Simulation summary

BEEF-vdW predicts that A15 IrV$_{3}$ ([001] axis strained uniaxially by -1.5%) has a DOS within ~0.2 eV of E$_{F}$ of 0.681 states/eV per atom, a strain-induced change in total energy of 4.082 meV atom⁻¹ and a σ (uniaxial, tension positive) of -6.141 GPa.